Computed values

When Tl2Ga2SSe3 in P3m1 is calculated with PBE+D3(BJ), the lowest Γ-point phonon frequency excluding acoustic modes (imaginary reported as negative) is 17.99 cm^-1. We ran SevenNet-0 (machine-learned potential) on Ag2 Ni1 Sn1 in Pmmn, orthorhombic and found that its lowest Γ-point phonon frequency excluding acoustic modes (imaginary reported as negative) is 17.20 cm^-1.